First-principles data

Q: What does HSE give for a Ta_In center in damiaoite (PtIn₂) (substitution level 1/16)?
A: The substitution energy is 1.0 eV.

Q: What does PET-OMAD-S (machine-learned potential) give for Pt2Cu13 (P-1)?
A: The lowest optical phonon at the zone centre (negative if imaginary) is 88.34 cm⁻¹.

Q: What does OFR2 give for ZrTa₂N (P4/nmm, no. 129)?
A: The density of states within about 0.4 eV of the Fermi level is 0.650 states/eV per atom.

Task: estimate the GGA-PBEsol result for a neutral W_Mo center in NbWMo₂Si₈ (I4/mmm, no. 139) (24-atom host supercell, chemical potentials taken from the elemental phases).
Answer: defect formation energy 0.4 eV

Q: What does GGA-PBEsol give for IrGaGe₂ (Cmcm, no. 63)?
A: The density of states within about 0.2 eV of the Fermi level is 0.216 states/eV per atom, the shear modulus (Hill average) is 63.75 GPa, the Young's modulus (Hill average) is 166.2 GPa, the Poisson's ratio (Hill average) is 0.304, the longitudinal speed of sound in a polycrystal is 4.676 km/s and the transverse speed of sound in a polycrystal is 2.483 km/s.

Task: estimate the GGA-PBEsol result for MgIr₈ (I4/mmm, no. 139).
Answer: elastic constant C33 541.2 GPa, elastic constant C44 212.7 GPa, Poisson's ratio (Hill average) 0.254, longitudinal speed of sound in a polycrystal 5.263 km/s, transverse speed of sound in a polycrystal 3.024 km/s and elastic Debye temperature 412.8 K

Task: estimate the GGA-PBEsol result for the (11-20) surface of Li2YO6I (R-3) (10.3 Å film).
Answer: electron affinity 5.4 eV

When undoped TiO2 (phase not stated) is measured, the band gap is 3.03 eV (300 K).
Q: What does HSE give for a Mg_Ti center in baddeleyite-type titanium dioxide (substitution level 1/8)?
A: The calculated widest gap near the Fermi level is 1.977 eV, the calculated gap between filled and empty levels is 0.000 eV, the net spin moment of the cell is 2 μB and the largest spin moment on one atom is 0.784 μB.

Q: What does HSE give for the (10-11) surface of Ni3In2 (P63/mmc) (8.5 Å film)?
A: The calculated band gap is 0.0 eV.

Task: estimate the r²SCAN result for Ti₂Pt₂GaSb (I4̄2d, no. 122).
Answer: lattice constant a 6.087 Å and lattice constant c 12.15 Å

Q: What does GGA-PBEsol give for Hf₂AlN MAX phase?
A: The elastic constant C33 is 273.8 GPa, the elastic constant C44 is 130.0 GPa, the Poisson's ratio (Hill average) is 0.216, the longitudinal speed of sound in a polycrystal is 5.442 km/s, the transverse speed of sound in a polycrystal is 3.276 km/s and the elastic Debye temperature is 433.4 K.

Task: estimate the r²SCAN result for YAg7Al5 (C2).
Answer: density of states within about 0.4 eV of the Fermi level 0.277 states/eV per atom

Q: What does r2SCAN+D3(BJ) give for TaMoSe4 (Pmma)?
A: The density of states within about 0.4 eV of the Fermi level is 0.504 states/eV per atom.

Task: estimate the GGA-PBEsol result for ordered Mg₀.₇₅Cd₀.₂₅Pt (Fmmm, no. 69).
Answer: density of states within about 0.4 eV of the Fermi level 0.246 states/eV per atom

Q: What does MS-PBEl give for an In_Ge center in La₂Ni₂GeAs (P6̄m2, no. 187) (substitution level 1/4)?
A: The density of states within about 0.4 eV of the Fermi level is 0.715 states/eV per atom.

Task: estimate the GGA-PBEsol result for the (10-10) surface of UPtAl (P-62m) (11.9 Å film).
Answer: surface energy 1.9 J/m²